Calculated properties

Crystal & Symmetry & Functional & Clamped-ion dielectric constant ε∞ for polaron modeling \\
\hline
CdO2 & P42/mnm & r²SCAN & 4.16 \\